Simulation summary

Crystal & Symmetry & Case & Functional & Remark & Result \\
\hline
chalcopyrite CGSe & - & vanadium-for-Ga substitution, site fraction 1/8 & PBEsol+DMFT & - & largest persistent d-electron local moment in the paramagnet 2.196 Bohr magnetons; maximum instantaneous local moment of a d shell 2.494 Bohr magnetons \\
TiAu2Al & - & (110) film, about 9 Å thick & PBEsol+DMFT & - & largest persistent d-electron local moment in the paramagnet 0.942 Bohr magnetons; maximum instantaneous local moment of a d shell 1.832 Bohr magnetons; quasi-particle mass in units of the bare band mass 1.732 \\
Co1 Mn1 Ru1 V1(110) surface & F-43m & film 4.1 angstroms in thickness & PBEsol+DMFT & - & largest persistent d-electron local moment in the paramagnet 3.844 Bohr magnetons; maximum instantaneous local moment of a d shell 3.950 Bohr magnetons \\
H1 Mn1 Ni1 O3 & Cmc2$_{1}$ & - & PBEsol+DMFT & - & largest persistent d-electron local moment in the paramagnet 3.903 Bohr magnetons; maximum instantaneous local moment of a d shell 3.982 Bohr magnetons \\
KH2NiPO5 & Pmn21 & (100) surface, 8.3 Å film & PBEsol+DMFT & - & largest persistent d-electron local moment in the paramagnet 1.883 Bohr magnetons; maximum instantaneous local moment of a d shell 1.914 Bohr magnetons \\
BaCo2P4 & I4/mmm & - & PBEsol+DMFT & - & largest persistent d-electron local moment in the paramagnet 0.200 Bohr magnetons; maximum instantaneous local moment of a d shell 1.365 Bohr magnetons; quasi-particle mass in units of the bare band mass 1.295 \\
La2Cu9Mn3As7 & P-6 & Ba substituting for La (18-fold site), 1 in 4 & PBEsol+DMFT & not the ground state & largest persistent d-electron local moment in the paramagnet 3.705 Bohr magnetons; maximum instantaneous local moment of a d shell 3.817 Bohr magnetons \\
Mg1 O3 V1 & Cmcm & Ni-for-vanadium substitution, Ni doping level: 25% & PBEsol+DMFT & - & largest persistent d-electron local moment in the paramagnet 1.764 Bohr magnetons; maximum instantaneous local moment of a d shell 1.830 Bohr magnetons \\